Computed values

Task: estimate the HSE06 ΔSCF on r2SCAN+rVV10 geometries result for a surface Hf atom (bonded to 4 F and 4 O; 2.2 Å below the adsorbate-free surface's top heavy atom) beside intact adsorbed RuO4 on monoclinic HfO2(-111) fluorinated to 18.3 F atoms/nm² (adsorbate coverage of 0.76 per nm²) (remark: its lab check passed, but had no case like this; the surface is metastable, as it has a lower form; a bond of the surface opens; less sure for a transition metal in a compound).
Answer: binding energy offset of the hafnium 4f7/2 photoemission peak from the substrate's own peak 1.06 eV